Computed values

| Crystal | System | Method | Remark | Result |
|---|---|---|---|---|
| Be–Na pair (neutral atoms, isolated) | lowest electronic state found, relative to the separate atoms | scalar-relativistic LDA | not checked against measurements | two-body interaction energy at 0.05 Å separation 9150.7 eV; two-body interaction energy at 0.07 Å separation 5872.5 eV; two-body interaction energy at 0.1 Å separation 3530.6 eV; two-body interaction energy at 0.125 Å separation 2492.1 eV; two-body interaction energy at 0.15 Å separation 1834.5 eV; two-body interaction energy at 0.2 Å separation 1086.5 eV |
| N–Pt pair (neutral atoms, isolated) | lowest electronic state found, relative to the separate atoms | scalar-relativistic PBE0 | not checked against measurements | two-body interaction energy at 0.5 Å separation 831.7 eV; two-body interaction energy at 0.6 Å separation 456.8 eV; two-body interaction energy at 0.7 Å separation 252.3 eV |
| Se–Hg pair (neutral atoms, isolated) | lowest electronic state found, relative to the separate atoms | scalar-relativistic PBE0 | not checked against measurements | two-body interaction energy at 2.4 Å separation -0.292 eV |
| He–Br pair (neutral atoms, isolated) | lowest electronic state found, relative to the separate atoms | scalar-relativistic Hartree-Fock | not checked against measurements | two-body interaction energy at 1.3 Å separation 6.619 eV; two-body interaction energy at 1.4 Å separation 4.823 eV; two-body interaction energy at 1.5 Å separation 3.517 eV; two-body interaction energy at 1.6 Å separation 2.562 eV; two-body interaction energy at 1.8 Å separation 1.349 eV; two-body interaction energy at 2 Å separation 0.700 eV |
| Ni–Mo pair (neutral atoms, isolated) | lowest electronic state found, relative to the separate atoms | scalar-relativistic r²SCAN | not checked against measurements | two-body interaction energy at 2 Å separation -1.033 eV; two-body interaction energy at 2.2 Å separation -1.380 eV |
| an isolated pair of neutral Li and Ti atoms | lowest electronic state found, relative to the separate atoms | scalar-relativistic Hartree-Fock | not checked against measurements | two-body interaction energy at 0.07 Å separation 8454.9 eV; two-body interaction energy at 0.1 Å separation 5015.4 eV; two-body interaction energy at 0.125 Å separation 3543.0 eV; two-body interaction energy at 0.15 Å separation 2636.9 eV; two-body interaction energy at 0.2 Å separation 1601.6 eV; two-body interaction energy at 0.25 Å separation 1035.5 eV |
| As–Kr pair (neutral atoms, isolated) | lowest electronic state found, relative to the separate atoms | scalar-relativistic Hartree-Fock | not checked against measurements | two-body interaction energy at 3.5 Å separation 0.140 eV; two-body interaction energy at 3.75 Å separation 0.069 eV |
| an isolated pair of neutral Ge and Xe atoms | lowest electronic state found, relative to the separate atoms | scalar-relativistic MP2 | not checked against measurements | two-body interaction energy at 2.2 Å separation 2.142 eV; two-body interaction energy at 2.4 Å separation 0.882 eV; two-body interaction energy at 2.6 Å separation 0.285 eV; two-body interaction energy at 2.8 Å separation 0.017 eV; two-body interaction energy at 3 Å separation -0.089 eV |